{"compound": "PtFeMo2", "space_group": "#123", "method": "r²SCAN", "mean imaginary dielectric constant ε₂ due to interband transitions at wavelengths of 800 to 2500 nm": 54}
{"compound": "W2MoAl", "space_group": "Ama2", "method": "r²SCAN", "mean imaginary dielectric constant ε₂ due to interband transitions at wavelengths of 800 to 2500 nm": 41}
{"compound": "SnPdY", "space_group": "#189", "method": "r²SCAN", "mean imaginary dielectric constant ε₂ due to interband transitions at wavelengths of 800 to 2500 nm": 21}
{"compound": "GaIr2TiCa", "space_group": "#119", "method": "r²SCAN", "mean imaginary dielectric constant ε₂ due to interband transitions at wavelengths of 800 to 2500 nm": 28}
{"compound": "BaAgGaSn2", "space_group": "I-4m2", "method": "r²SCAN", "mean imaginary dielectric constant ε₂ due to interband transitions at wavelengths of 800 to 2500 nm": 31}
{"compound": "GaCuTiGe", "space_group": "#129", "method": "r²SCAN", "mean imaginary dielectric constant ε₂ due to interband transitions at wavelengths of 800 to 2500 nm": 31}
{"compound": "Rh4SbAs3", "space_group": "#6", "method": "r²SCAN", "mean imaginary dielectric constant ε₂ due to interband transitions at wavelengths of 800 to 2500 nm": 28}
{"compound": "RhCa3C4", "space_group": "#12", "method": "r²SCAN", "mean imaginary dielectric constant ε₂ due to interband transitions at wavelengths of 800 to 2500 nm": 7.5}
{"compound": "TiZrCS", "space_group": "#186", "method": "r²SCAN", "mean imaginary dielectric constant ε₂ due to interband transitions at wavelengths of 800 to 2500 nm": 35}
{"compound": "Pt6Rh2Nb", "space_group": "#136", "method": "r²SCAN", "mean imaginary dielectric constant ε₂ due to interband transitions at wavelengths of 800 to 2500 nm": 63}
{"compound": "Ga2PtLaSi", "space_group": "#107", "method": "r²SCAN", "mean imaginary dielectric constant ε₂ due to interband transitions at wavelengths of 800 to 2500 nm": 35}
{"compound": "Au2Ag", "space_group": "#63", "method": "r²SCAN", "mean imaginary dielectric constant ε₂ due to interband transitions at wavelengths of 800 to 2500 nm": 17}
{"compound": "Ti2Zr3Sc", "space_group": "#189", "method": "r²SCAN", "mean imaginary dielectric constant ε₂ due to interband transitions at wavelengths of 800 to 2500 nm": 48}
{"compound": "Pd4GeSi3", "space_group": "Pm", "method": "r²SCAN", "mean imaginary dielectric constant ε₂ due to interband transitions at wavelengths of 800 to 2500 nm": 21}
{"compound": "Al8Cu4Ba", "space_group": "#139", "method": "r²SCAN", "mean imaginary dielectric constant ε₂ due to interband transitions at wavelengths of 800 to 2500 nm": 51}
{"compound": "Ir3HfMg2", "space_group": "#65", "method": "r²SCAN", "mean imaginary dielectric constant ε₂ due to interband transitions at wavelengths of 800 to 2500 nm": 20}
{"compound": "Pd3AuSb8", "space_group": "R-3", "method": "r²SCAN", "mean imaginary dielectric constant ε₂ due to interband transitions at wavelengths of 800 to 2500 nm": 37}
{"compound": "Ba2Ag3SnSb4", "space_group": "P-4m2", "method": "r2SCAN+rVV10", "mean imaginary dielectric constant ε₂ due to interband transitions at wavelengths of 800 to 2500 nm": 10}
{"compound": "ZnCo2MnC", "space_group": "#123", "method": "r²SCAN", "mean imaginary dielectric constant ε₂ due to interband transitions at wavelengths of 800 to 2500 nm": 24}
{"compound": "InMgBaGe2", "space_group": "#119", "method": "r²SCAN", "mean imaginary dielectric constant ε₂ due to interband transitions at wavelengths of 800 to 2500 nm": 15}
{"compound": "Ti5TaIr6", "space_group": "Immm", "method": "r²SCAN", "mean imaginary dielectric constant ε₂ due to interband transitions at wavelengths of 800 to 2500 nm": 30}
{"compound": "Y2AgIn2", "space_group": "Amm2", "method": "r²SCAN", "mean imaginary dielectric constant ε₂ due to interband transitions at wavelengths of 800 to 2500 nm": 27}
{"compound": "VNb3C2As2", "space_group": "#156", "method": "r²SCAN", "mean imaginary dielectric constant ε₂ due to interband transitions at wavelengths of 800 to 2500 nm": 36}
{"compound": "Ga2Rh3Ta", "space_group": "#123", "method": "r²SCAN", "mean imaginary dielectric constant ε₂ due to interband transitions at wavelengths of 800 to 2500 nm": 23}
{"compound": "Ir3RuY2Si4", "space_group": "#115", "method": "r²SCAN", "mean imaginary dielectric constant ε₂ due to interband transitions at wavelengths of 800 to 2500 nm": 33}
{"compound": "La2Pt3As", "space_group": "Fmmm", "method": "r²SCAN", "mean imaginary dielectric constant ε₂ due to interband transitions at wavelengths of 800 to 2500 nm": 35}
{"compound": "Au3CuPd4", "space_group": "#139", "method": "r²SCAN", "mean imaginary dielectric constant ε₂ due to interband transitions at wavelengths of 800 to 2500 nm": 28}
{"compound": "Y4GaGeTe2", "space_group": "P2/m", "method": "r2SCAN+rVV10", "mean imaginary dielectric constant ε₂ due to interband transitions at wavelengths of 800 to 2500 nm": 18}
{"compound": "RhNi2La2", "space_group": "#71", "method": "r²SCAN", "mean imaginary dielectric constant ε₂ due to interband transitions at wavelengths of 800 to 2500 nm": 32}
{"compound": "Sc2Se", "space_group": "#63", "method": "r²SCAN", "mean imaginary dielectric constant ε₂ due to interband transitions at wavelengths of 800 to 2500 nm": 16}
{"compound": "Ti2V3Mo4", "space_group": "P-3m1", "method": "r²SCAN", "mean imaginary dielectric constant ε₂ due to interband transitions at wavelengths of 800 to 2500 nm": 55}
{"compound": "La4SbTe2S", "space_group": "#10", "method": "r2SCAN+rVV10", "mean imaginary dielectric constant ε₂ due to interband transitions at wavelengths of 800 to 2500 nm": 15}